formula  system  method  remark  solution energy (rutile GeO2 consumed, monoclinic ZrO2 formed) [eV per Ge]
unsupported (111) nanosheet comprising 6 cationic layers of orthorhombic Pca21-ZrO2  polar axis c, with 1 × (OH⁻ added on the positive face and H⁺ added on the negative face), doped with 1 Ge for Zr per 46 Å² cell, dopants in the middle layers  r2SCAN on r2SCAN+rVV10 geometries  not checked against measurements  1.078